First-principles data

Q: What does HISS give for an interstitial O2 molecule in amorphous InGaZnO4 of low density (5.53 g/cm³) (at a site beside a void where it rests at charge 0 as a triplet O2 molecule, with O bonded to no metal, and O bonded to no metal) (remark: a learned potential made the glass; not checked against measurements, and a related check on crystals missed; one site in one model)?
A: The (0/2-) transition level below the conduction band is 0.57 eV, the (0/-) acceptor level below the conduction band is 0.23 eV and the (-/2-) double acceptor level below the conduction band is 0.91 eV.